Simulation summary

Q: What does r2SCAN give for orthorhombic CaYCuTe2S (Cmcm)?
A: The energy above hull is 67 meV/atom, the cohesive energy is 4.43 eV/atom, the density is 5.26 g/cm³ and the formation energy with spin-orbit coupling is -1.492 eV/atom.

Q: What does r2SCAN give for Na2Ga2SiS6 (Fdd2)?
A: The electrons per atom (filled shells, Ga 4s) is 1.0, the band centre from the valence band top (filled shells, Ga 4s) is -7.11 eV, the electrons per atom (filled shells, Ga 4p) is 1.7, the electrons per atom (filled shells, Si 3p) is 2.2, the electrons per atom (filled shells, S 3p) is 4.7 and the band centre from the valence band top (filled shells, S 3p) is -1.94 eV.

Task: estimate the r2SCAN result for orthorhombic Mn5Ru (Cmmm).
Answer: electrons per atom (filled shells, Mn 3d) 5.6, band centre from the Fermi level (filled shells, Mn 3d) -3.37 eV, electrons per atom (filled shells, Ru 4d) 7.7 and band centre from the Fermi level (filled shells, Ru 4d) -2.36 eV

Q: What does r2SCAN+rVV10 give for Ni5PdTe12 (C2/m)?
A: The states at the Fermi level is 0.46 per eV per atom.

Task: estimate the r2SCAN+rVV10 result for rhombohedral Zn3SnSb3 (R-3).
Answer: electrons per atom (filled shells, Zn 3d) 10, band centre from the Fermi level (filled shells, Zn 3d) -7.45 eV, electrons per atom (filled shells, Sn 5s) 1.7, band centre from the Fermi level (filled shells, Sn 5s) -6.56 eV, electrons per atom (filled shells, Sn 5p) 2.1 and electrons per atom (filled shells, Sb 5s) 1.8

Task: estimate the r2SCAN+rVV10 result for orthorhombic CdSnSbP (I2_12_12_1).
Answer: elastic constant (C44) 31.5 GPa, elastic constant (C55) 29.9 GPa and elastic constant (C66) 33.2 GPa

Task: estimate the r2SCAN result for the 119Sn Mössbauer spectrum of orthorhombic NiSnSe (Pca2_1).
Answer: isomer shift against CaSnO3 or SnO2 (Sn) 2.26 mm/s, quadrupole splitting (Sn) -1.39 mm/s, field gradient Vzz (Sn) 16.5 ×10²¹ V/m² and field gradient's asymmetry (Sn) 0.33

Task: estimate the r2SCAN result for orthorhombic V12RhSi3 (Pmmm).
Answer: mean Bader basin volume (V) 11.2 Å³, mean Bader basin volume (Rh) 19.8 Å³ and mean Bader basin volume (Si) 17.7 Å³

Task: estimate the r2SCAN+rVV10 result for tetragonal zinc dichloride (P4_2/nmc).
Answer: mean electron mass 0.39 electron masses

Task: estimate the r2SCAN result for trigonal CsAm(SO4)2 (P-3).
Answer: energy above hull 0.0 meV/atom, cohesive energy 4.74 eV/atom, density 4.26 g/cm³ and formation energy with spin-orbit coupling -2.112 eV/atom

Task: estimate the r2SCAN result for Cu3CrTe3S (R3m) (remark: metallic, and in good metals electrons carry most of the heat).
Answer: bulk over shear modulus 2.00, longitudinal sound speed 3.18 km/s, transverse sound speed 1.74 km/s, mean sound speed 1.94 km/s, Debye temperature 200 K and minimum lattice thermal conductivity 0.44 W/(m K)

Task: estimate the r2SCAN result for Sr2Ag6Zn (P-3m1).
Answer: volume 22 Å³ per atom

Q: What does r2SCAN+U give for CuGeO3 (P-1)?
A: The electrons per atom (filled shells, Cu 3d) is 9.2, the band centre from the valence band top (filled shells, Cu 3d) is -3.14 eV, the electrons per atom (filled shells, Ge 4s) is 0.5, the band centre from the valence band top (filled shells, Ge 4s) is -7.87 eV, the electrons per atom (filled shells, Ge 4p) is 1.0 and the band centre from the valence band top (filled shells, Ge 4p) is -4.74 eV.

Q: What does r2SCAN+rVV10 give for monoclinic C10H15NO2S (P2_1)?
A: The electron density of states mass is 8.9 m_e, the effective density of conduction states at 300 K is 6.7e+20 per cm³, the distance to the next conduction band is 0.09 eV, the hole mass is 3.9 m_e, the hole density of states mass is 4.3 m_e and the effective density of valence states at 300 K is 2.3e+20 per cm³.

Task: estimate the r2SCAN+rVV10 result for orthorhombic Ni2Se2BrCl (Pmm2).
Answer: volume 20 Å³ per atom

Q: What does r2SCAN give for rhombohedral Sr4InGa2 (R-3m)?
A: The net moment is 0.1 μB per atom.